Calculated properties

Within Meep, on r²SCAN+D4 with the gap of HSE06, Pt2 Se4 Th1 [I4₁/a, No. 88] (gap: HSE06, wavelength: 248, period: 100, width: 30, height: 150) is found to have a wire-grid polarizer extinction ratio at 248 nm of 49.5 dB and a transmittance of the wire-grid polariser at a wavelength of 248 nm of 40 %.
Within Meep, on r²SCAN with the gap of HSE06, K1 N2 Ta1 [I4̄2d, No. 122] (gap: HSE06, wavelength: 248, period: 100, width: 30, height: 150) is found to have a wire-grid polarizer extinction ratio at 248 nm of 32.3 dB and a transmittance of the wire-grid polariser at a wavelength of 248 nm of 44 %.
Hg₂Nb₂O₇ pyrochlore was studied in Meep, on r²SCAN with the gap of HSE06, where its wire-grid polarizer extinction ratio at 248 nm equals 37.7 dB and its transmittance of the wire-grid polariser at a wavelength of 248 nm equals 27 %.
Ga1 K1 Te2 [C2/c, No. 15] (gap: HSE06, wavelength: 248, period: 100, width: 30, height: 150) was studied in Meep, on r²SCAN with the gap of HSE06, where its wire-grid polarizer extinction ratio at 248 nm equals 55.8 dB and its transmittance of the wire-grid polariser at a wavelength of 248 nm equals 41 %.
Hg2 Mn1 Te3 [Imm2, No. 44] was studied in Meep, on r²SCAN with the gap of HSE06, where its wire-grid polarizer extinction ratio at 248 nm equals 24.2 dB and its transmittance of the wire-grid polariser at a wavelength of 248 nm equals 47 %.
C6 Hf1 N3 Sc6 Ta2 [P3̄1m, No. 162] (gap: HSE06, wavelength: 248, period: 100, width: 27, height: 150) was studied in Meep, on r²SCAN, where its wire-grid polarizer extinction ratio at 248 nm equals 44.6 dB and its transmittance of the wire-grid polariser at a wavelength of 248 nm equals 50 %.
Al1 Co2 Si1 [Fm3̄m, No. 225] was studied in Meep, on r²SCAN, where its wire-grid polarizer extinction ratio at 248 nm equals 41.0 dB and its transmittance of the wire-grid polariser at a wavelength of 248 nm equals 41 %.
Re3Ru2OsB9 [P-62m] was studied in Meep, on r²SCAN, where its wire-grid polarizer extinction ratio at 248 nm equals 36.9 dB and its transmittance of the wire-grid polariser at a wavelength of 248 nm equals 44 %.
Within Meep, on r²SCAN+D4 with the gap of G₀W₀@r²SCAN, Ag4 Li2 Te3 [P3̄m1, No. 164] (gap: G0W0, wavelength: 248, period: 100, width: 30, height: 150) is found to have a wire-grid polarizer extinction ratio at 248 nm of 40.1 dB and a transmittance of the wire-grid polariser at a wavelength of 248 nm of 42 %.
Bi2 O2 Te1 [I4/mmm, No. 139] (gap: HSE06, wavelength: 248, period: 100, width: 30, height: 150) was studied in an index that was given by hand (remark: with an index that was given by hand), where its wire-grid polarizer extinction ratio at 248 nm equals 53.5 dB, its transmittance of the wire-grid polariser at a wavelength of 248 nm equals 42 %, its real part of the film's complex refractive index at 248 nm equals 2.73 and its film extinction coefficient at 248 nm equals 1.56.
Within Meep, on r²SCAN with the gap of HSE06, SrAg2SiSe4 [I-42m] (gap: HSE06, wavelength: 248, period: 100, width: 30, height: 150) is found to have a wire-grid polarizer extinction ratio at 248 nm of 43.3 dB and a transmittance of the wire-grid polariser at a wavelength of 248 nm of 42 %.
Within Meep, on r²SCAN+U with the gap of HSE06, Ir1 Nb1 O16 Ti6 [C2, No. 5] is found to have a wire-grid polarizer extinction ratio at 248 nm of 37.0 dB and a transmittance of the wire-grid polariser at a wavelength of 248 nm of 38 %.
Within Meep, on r²SCAN+rVV10 with the gap of HSE06, Ir7PtBi6Sb3S7 [R3] is found to have a wire-grid polarizer extinction ratio at 248 nm of 37.2 dB and a transmittance of the wire-grid polariser at a wavelength of 248 nm of 44 %.
Within an index that was given by hand, BaOsIrB2 [I-4m2] (gap: HSE06, wavelength: 248, period: 100, width: 30, height: 150) (remark: with an index that was given by hand) is found to have a wire-grid polarizer extinction ratio at 248 nm of 51.0 dB, a transmittance of the wire-grid polariser at a wavelength of 248 nm of 41 %, a real part of the film's complex refractive index at 248 nm of 2.75 and a film extinction coefficient at 248 nm of 1.69.
Within Meep, on r²SCAN+U with the gap of HSE06, Cu2PdO4 [Imma] is found to have a wire-grid polarizer extinction ratio at 248 nm of 33.5 dB and a transmittance of the wire-grid polariser at a wavelength of 248 nm of 44 %.
Ge1 Mg1 Na2 Te4 [I4̄, No. 82] was studied in Meep, on r²SCAN with the gap of HSE06, where its wire-grid polarizer extinction ratio at 248 nm equals 49.0 dB and its transmittance of the wire-grid polariser at a wavelength of 248 nm equals 41 %.
Within Meep, on r²SCAN with the gap of HSE06, Ga4OSe4 [Cm] is found to have a wire-grid polarizer extinction ratio at 248 nm of 42.5 dB and a transmittance of the wire-grid polariser at a wavelength of 248 nm of 37 %.
Ni1 O4 Rh2 [Imma, No. 74] was studied in Meep, on r²SCAN+U with the gap of HSE06, where its wire-grid polarizer extinction ratio at 248 nm equals 21.9 dB and its transmittance of the wire-grid polariser at a wavelength of 248 nm equals 50 %.
Ag4 Al1 Cd4 Ga3 Se6 Te6 [P2, No. 3] was studied in Meep, on r²SCAN with the gap of HSE06, where its wire-grid polarizer extinction ratio at 248 nm equals 56.8 dB and its transmittance of the wire-grid polariser at a wavelength of 248 nm equals 41 %.
BiAuO2 [Pnma] was studied in Meep, on r²SCAN with the gap of HSE06, where its wire-grid polarizer extinction ratio at 248 nm equals 62.8 dB and its transmittance of the wire-grid polariser at a wavelength of 248 nm equals 41 %.